Computed values

LuAlO3 (R3c) / DFT (PBE) / a: 5.235 Å / unit cell dimension c: 13.04 Å / ρ_calc: 8.049 g/cm3 / average nearest-neighbor distance: 1.949 Å [measured: LuAlO3 (perovskite, Pnma): density = 8.3 g/cm³ (single crystal, Ce-activated)]
ordered Hf0.75Zr0.25O2 (P-42m) / PET-MAD-S 1.6+D3(BJ) (machine-learned potential) (remark: without LO-TO splitting) / highest phonon wavenumber at q = 0 (without LO–TO splitting): 734 1/cm